DFT results

HISS predicts that vacant O site in amorphous In–Ga oxide (In:Ga = 1:2) (32 sampled sites that can trap electrons, Fermi level at the conduction band minimum) (remark: a learned potential made the glass; not checked against measurements) has a proportion of sites with equilibrium charge state 0 of 78 % and a proportion of sites with equilibrium charge state +2 of 22 %.